* Ag2Cu2TeO6 (010) surface in C2/m, AgCuO2 termination above TeO2, from the bulk band edges: r2SCAN EA 4.53 eV
* Nb2RuPdSn2 (001) surface in I-42d, Nb2Sn2 termination above RuPd, from the bulk band edges: HSE06 EA 3.85 eV
* alpha-Ga4GeO8 in C2/m, (20-1) surface, ending in O over Ga, from the bulk band edges: r2SCAN EA 6.11 eV
* Ba2LaTaO6 (010) surface in P21/c, O termination above O and Ba2LaTaO2, from the bulk band edges: HSE06 EA 1.31 eV
* Pb3SnTe4 in P4/mmm, (111) surface, ending in half a plane of SnTe over PbTe, from the bulk band edges: HSE06 EA 3.72 eV
* Ca3BN3 (210) surface in P4/mmm, half a layer of Ca2N termination above CaBN2, from the bulk band edges: r2SCAN EA 1.33 eV
* CoMnV4O12 (01-1) surface in P1, 2 O termination above MnV2O2, from the bulk band edges: r²SCAN+U EA 5.65 eV
* K(NH3)2NH2 (110) surface in C2221, H termination above H and NH3, from the bulk band edges: HSE06 EA 0.67 eV
* La4Cu3MoO12 (001) surface in P21/m, O termination above La2MoO5, from the bulk band edges: r2SCAN EA 4.32 eV
* Sr2ScO3F (101) surface in P4/nmm, O (out of ScO) termination above Sc (out of ScO) and OF, from the bulk band edges: HSE06 EA 0.18 eV
* Ba3ZnON2 in P4/mmm, (001) surface, ending in BaO over Ba, from the bulk band edges: r2SCAN (remark: The ionisation energy lies outside the usual range, so it may be wrong) EA 1.30 eV
* cubic mercury difluoride (110) surface, HgF2 termination above HgF2, from the bulk band edges: r2SCAN EA 6.17 eV